{"compound": "2H-molybdenum disulphide", "space_group": "P63/mmc, No. 194", "system": "substitutional Sc impurity at the Mo site (Sc_Mo)", "method": "r²SCAN+rVV10 with HSE06 band edges", "remark": "this method missed its lab check on levels", "ZPL energy for electron capture by the 0 charge state [eV]": 1.30, "reorganization energy for electron capture by the q = 0 defect [eV]": 0.02, "full width at half maximum of the emission band at 300 K for electron capture at charge 0 [eV]": 0.07}
{"compound": "corundum-type gallium(III) oxide", "system": "Cu at an interstitial site (Cu_i)", "method": "DFT-HSE06", "remark": "a lower state may be missing; this method missed its lab check on levels", "zero-phonon line for hole capture in charge state +1 [eV]": 2.80, "d_FC (hole capture, initial charge state +1) [eV]": 1.44, "average phonon energy ⟨ħω⟩ for hole trapping at a defect of charge +1 [meV]": 60, "S (Huang–Rhys, lower bound) for h⁺ capture at q = +1": 23.8, "ΔE_b (classical, nonradiative hole capture, q = +1) [eV]": 0.32, "luminescence peak if a centre of charge +1 captures a hole radiatively [eV]": 1.36}
{"compound": "alpha-aluminium fluoride", "space_group": "R-3c, No. 167", "system": "substitutional Sb impurity at the Al site (Sb_Al)", "method": "r²SCAN with HSE06 band edges", "ZPL energy for electron capture by the +1 charge state [eV]": 6.34, "reorganization energy for electron capture by the q = +1 defect [eV]": 1.89, "average phonon energy for electron capture in charge state +1 [meV]": 81, "HR factor S, lower limit (e⁻ capture, charge state +1)": 23.4, "classical nonradiative multiphonon (NMP) barrier for electron capture in charge state +1 [eV]": 2.61, "full width at half maximum of the emission band at 300 K for electron capture at charge +1 [eV]": 0.96}
{"compound": "monoclinic ZrO2", "space_group": "P21/c", "system": "Sn on Zr's site", "method": "r²SCAN with HSE06 band edges", "zero-phonon line for hole capture in charge state -2 [eV]": 4.20, "d_FC (hole capture, initial charge state -2) [eV]": 0.98, "average phonon energy ⟨ħω⟩ for hole trapping at a defect of charge -2 [meV]": 64, "S (Huang–Rhys, lower bound) for h⁺ capture at q = -2": 15.3, "ΔE_b (classical, nonradiative hole capture, q = -2) [eV]": 2.64, "emission linewidth at 300 K for hole capture by the -2 charge state [eV]": 0.64}